DFT results

ZrSi [P63/mmc] by PBEsol (remark: doubtful) → density of electronic states g(E) within roughly 0.2 eV on either side of the Fermi level 0.377 states/eV per atom
Ga2AlAsSb2 [Imm2], (010) surface, 8.6 Å film by PBE+D3(BJ) (remark: doubtful: it includes the strain energy of another functional's geometry) → surface energy per unit area 0.72 J/m2
rock-salt scandium nitride [No. 225], (001) slab, 6.7 Å thick by PBE (remark: doubtful: the gap is so narrow that the bands may be crossed or inverted) → theoretical minimum direct energy gap 0.138 eV; vs experimental value: bulk ScN (rock-salt, Fm-3m): smallest direct gap = 2.1 eV
C40 TaSi2 [P6422], (0001) surface, 4.4 Å film by r2SCAN+rVV10 → density of electronic states g(E) within roughly 0.2 eV on either side of the Fermi level 0.546 states/eV per atom
HfNbC₂ [No. 123], (110) slab, 9.1 Å thick by PBE → density of electronic states g(E) within roughly 0.2 eV on either side of the Fermi level 0.239 states/eV per atom
hcp copper, (0001) slab, 4.1 Å thick by r²SCAN → density of electronic states g(E) within roughly 0.2 eV on either side of the Fermi level 0.338 states/eV per atom
Al₂CTe [No. 160], Teᵢ×, 28-atom supercell by PBEsol → maximum displacement of a host atom from its unrelaxed position 1.847 angstrom
Ti2Mo2CN [Imm2], (100) surface, 8.4 Å film by PBE → density of electronic states g(E) within roughly 0.2 eV on either side of the Fermi level 0.762 states/eV per atom
HfZr₂GeO₈ [No. 6], Ga_Zr (site 1 of 2), 1 out of 4 by PBE (remark: doubtful: it includes the strain energy of another functional's geometry) → substitution energy E_sub 7.38 eV
Co3PdSi4 [R3] by LDA → V/N 11.1 A^3/atom
YInN2 [P4/mmm] by PET-OMat-S (machine-learned potential) → V/N 14.0 A^3/atom
rutile (titanium dioxide), (110) slab, 6.4 Å thick by MACE-MPA-0+D3(BJ) (machine-learned potential) → surface energy per unit area 0.62 J/m2; vs experimental value: TiO2 (rutile, P42/mnm): mean surface energy = 2.2 J/m² (calorimetry)